DFT results

compound & space group & theory & result \\
\hline
full-Heusler Co2MnGe & - & r2SCAN & atomic volume 11 Å^3/atom \\
Hg2CdZnS4 (mercury cadmium zinc sulfide) & I-42m & HSE06+D3 & magnetization M 0.0 μ_B/atom \\